Computed values

formula & space group & system & method & remark & result \\
\hline
In$_4$S$_3$Te$_3$ & #8 & two-dimensional crystal, 2 ML & PBE+D3(BJ) & doubtful & IP 5.32 eV \\
In$_4$AuPt (11$\bar{2}$0) & #166 & 9.3 Å thin film & GGA-PBE & - & surface energy γ 0.67 J m⁻² \\